Computed values

With PBE0@PBE, we obtain for InF3 (R-3c) (-3% biaxial strain in the (0001) plane, other dimensions held) a calculated min. direct gap of 7.276 eV. In the lab, unstrained InF3 (R-3c) shows a band gap of 8.2 eV.